Formula	Case	Theory	Remark	Result
diamond cubic Si	Fe_i-H_i, charge +1, Cs symmetry	PBEsol at r2SCAN's lattice	-	mean distance from H to 2 Si neighbours (for the defect's H, 64-site cell, one k-point) 1.686 Å
gas-phase reaction Rh(Me-amd)(C2H4)2 + NH3 → Rh(NH2)(C2H4)2 + HMe-amd	Me-amd: N,N'-dimethylacetamidinato	r2SCAN-D4//PBE0-D3(BJ)	not checked against measurements	reaction enthalpy at 298 K 123.9 kJ/mol
gaseous Hf(SH)	name: (sulfanyl)hafnium	ωB97M-V//ωB97X-D3(BJ)	not checked against measurements; spin-contaminated; the neutral has a lower form	vertical ionization energy 6.78 eV; adiabatic ionization energy 6.68 eV
gas-phase dissociative ionization e⁻ + ZnEtPh → ZnPh + C2H5⁺ + 2 e⁻	-	ωB97M-V//ωB97X-D3(BJ)	not checked against measurements	thermochemical threshold energy at 0 K 10.88 eV
unsupported 6-cation-layer HfO2 (010) slab cleaved from the monoclinic P21/c phase	with 2 × (O added as a peroxide) on each face per 26 Å² cell	HSE06 on r2SCAN+rVV10 geometries	not checked against measurements; the k-mesh can miss a band edge	electron affinity (from the bulk band edge, mean of both faces) 3.29 eV
N vacancy at the 180° domain wall on (10-10) in wurtzite AlN	the zigzag inversion boundary IDB*, at +2% biaxial strain across the polar axis, charge +1, one defect per 93 Å² of wall, wall moving held flat	HSE06 on r2SCAN+rVV10 geometries	not checked against measurements; uncorrected for its images' field, which can attract the wall	barrier for the wall to step through the defect (easier direction) 2.172 eV; barrier for the wall to step through the defect (harder direction) 2.381 eV; highest overall climb for the wall to pass the defect (easier direction) 2.677 eV; highest overall climb for the wall to pass the defect (harder direction) 2.688 eV
amorphous indium gallium zinc oxide with an atomic ratio of In:Ga:Zn = 1:3:2	O atom (bonded to 1 In and 2 Ga; 2.97 Å from the defect) at an O vacancy holding one H (charge +1; as H on metal; the missing O was bonded to 2 In and 1 Ga; nearest metals Ga at 1.8 Å, In at 2.1 Å, In at 2.2 Å, Ga at 3.1 Å and Ga at 3.2 Å)	r2SCAN meta-GGA	not checked against measurements; a learned potential made the glass; without the cell's charged background, about 0.2 eV higher per unit of positive charge; with the core hole its sign may differ	initial-state O 1s binding-energy shift (relative to its element's mean in the defect-free film) 0.39 eV; initial-state O 1s binding-energy shift (relative to the same atom without the defect) 0.26 eV
bond scission of adsorbed BH2 that gives BH* and H* on ruthenium (10-11)	-	harmonic transition-state theory on optB88-vdW//rev-vdW-DF2	the same calculation in rev-vdW-DF2 missed its lab check on barriers	log10 of the forward rate constant in s⁻¹ (200 °C) 12.5; log10 of the forward rate constant in s⁻¹ (300 °C) 12.6; log10 of the forward rate constant in s⁻¹ (400 °C) 12.7; log10 of the backward rate constant in s⁻¹ (300 °C, per site at unit coverages) 8.9
bare Rh(111)	O atom (in C4MoO4; bonded to C; O-C 1.17 Å) of reacted Mo(CO)6 (split into C4MoO4 (on Rh) and 2 × CO (on Rh)), coverage 1.01 per nm²	PBEsol ΔSCF on r2SCAN+rVV10 geometries	not checked against measurements; other products may be lower	core-level O 1s binding-energy shift (relative to O bonded to C in gaseous hexacarbonylmolybdenum, after adding the adsorbate-free surface's work function) -3.48 eV
H loss from adsorbed CH2CHCH2 to give CH2CHCH* and H* on the Co/Si termination of CoSi(100) in the presence of preadsorbed Si (13.7 atoms nm⁻²)	1.17 nm² cell	r2SCAN+rVV10//rev-vdW-DF2	the same calculation in rev-vdW-DF2 missed its lab check on clean surfaces' barriers; the surface itself rearranges; the layer rearranges into a higher form than its reference, and a lower one may exist; the barrier may be far too high, as the path may not begin at the reactant's lowest pose; the slab's lower magnetic state isn't used	activation barrier from the adsorbed reactant 2.20 eV
reaction Co(acac)3(g) + 2 SiH3N(CH3)2(g) → CoSi2(s) + 2 HN(CH3)2(g) + 2 CH3CCH(g) + 3 CH2CO(g) + 3 CO(g) + 11/2 H2(g)	acac: acetylacetonate	r2SCAN+rVV10//rev-vdW-DF2	this method missed its lab check, putting depositions too far uphill	electronic reaction energy 13.90 eV; reaction free energy with each gas at 1 bar (200 °C) 3.57 eV; reaction free energy with each gas at 1 bar (300 °C) 1.71 eV; reaction free energy with each gas at 1 bar (400 °C) -0.15 eV
gas-phase reaction BH2(NMe2) → BH + HNMe2	-	CCSD(T)//PBE0-D3(BJ)	not checked against measurements; the saddle lies below the separated products	activation enthalpy at 298 K (one step) 437.9 kJ/mol
SiO2/Si(001) interface (model 2)	Si dangling bond (backed by three Si, a centre of the Pb family) near the interface, 1.2 Å into the Si from interface 2, total charge 0, reaction: Si-H + H′2 → Si-H′ + HH′	r2SCAN + harmonic transition-state theory	one path at one site in one model; the reactants have a lower arrangement; only H's modes are counted; no tunnelling; the same calculation in HSE06 missed its lab check	kinetic isotope effect on the forward rate, hydrogen over deuterium (at 125 °C) 2.9; kinetic isotope effect on the forward rate, hydrogen over deuterium (at 400 °C) 2.3
amorphous SiO2 layer between (001)-oriented TiN electrodes with an additional 1.7 oxygen atoms per square nanometre	O atom (bonded to 2 Si at 1.62 to 1.64 Å with an angle of 142°; 3.5 Å into the amorphous SiO2 from the electrode's outer plane) in a stack	PBEsol ΔSCF on r2SCAN geometries	atoms' shifts narrowly missed their lab check; one small model of the interface; the oxide's binding energies are probably too high	core-level O 1s binding energy (from the Fermi level, calibrated to one measured line) 532.74 eV
Ga2O3 with an amorphous structure	O atom (bonded to 4 Ga; to 3 Ga without the defect; 3.56 Å from the defect) at an O vacancy holding two H (charge +2; as one H on metal and a hydroxyl; the missing O was bonded to 3 Ga; nearest metals Ga at 1.8 Å, Ga at 1.8 Å, Ga at 2.6 Å, Ga at 3.1 Å and Ga at 3.5 Å)	r2SCAN meta-GGA	not checked against measurements; a learned potential made the glass; without the cell's charged background, about 0.2 eV higher per unit of positive charge; with the core hole its sign may differ	initial-state O 1s binding-energy shift (relative to its element's mean in the defect-free film) 0.98 eV; initial-state O 1s binding-energy shift (relative to the same atom without the defect) 0.89 eV
AlCl adsorbed on Mo(110)	-	detailed balance with unit sticking on optB88-vdW//rev-vdW-DF2	the same calculation in rev-vdW-DF2 missed its lab check on binding energies; some starts fell apart, so it may be short-lived	log10 of the desorption rate constant in s⁻¹ (200 °C) -12.0; log10 of the desorption rate constant in s⁻¹ (300 °C) -7.2; log10 of the desorption rate constant in s⁻¹ (400 °C) -3.9